Simulation summary

KCrS2 [R3m], tin replacing chromium, 1 in 7 by LAK => net spin magnetization integrated over the cell 17 μ_B, max. atomic spin moment ms 3.037 μ_B
Y2NiF8 (110) [C2/m], 5.5 Å film by r²SCAN+rVV10 => ionisation energy 5.36 eV